YbFeGe in C2/m was studied in DFT-r2SCAN (remark: metallic, and in good metals electrons carry most of the heat), where its Pugh's ratio B/G equals 1.79, its vl equals 3.24 km s⁻¹, its shear wave velocity equals 1.84 km s⁻¹, its vm equals 2.04 km s⁻¹, its ΘD equals 226 K and its minimum lattice thermal conductivity equals 0.53 W m-1 K-1.